First-principles data

| Crystal | Symmetry | System | Functional | Relative energy E_rel (reference: P213 structure) [meV atom⁻¹] |
|---|---|---|---|---|
| RuSi | F-43m | - | WC | 1028 |
| CoSi | #225 | - | MACE-MPA-0 (machine-learned potential) | 733.7 |
| NiSi | #194 | initial structure: NiAs type | PET-OMat-S (machine-learned potential) | 22.30 |
| RuGe | F-43m | - | DFT-PBE | 794.5 |
| fluorite-type SiO2 | - | - | DFT-PBE | 1267 |